Computed values

Calculations on MgNb2RuSe6 (P63/mcm) with r2SCAN+rVV10 yield a largest atomic moment of 0.41 μB, a magnetisation of 0.00 T, a size of the spin polarisation at Fermi level of 0.00 % and a lead of parallel spins over the best other order of -10 meV per magnetic atom.